Calculated properties

We ran HSE on Li2AgCl3 [Fdd2] and found that its calculated band gap is 4.66 eV.